Simulation summary

When NbRuNiAl intermetallic (No. 119) is calculated with DFT-HSE06 (remark: without LO-TO splitting), the top zone-centre optical mode is 342 cm⁻¹.

When calcium palladium nickel phosphide (CaPdNiP2) (No. 119) (uniaxial ε_[001] = +3.6%, ε⊥ = 0) is calculated with PET-OMat-S (machine-learned potential) (remark: without LO-TO splitting), the top zone-centre optical mode is 322 cm⁻¹.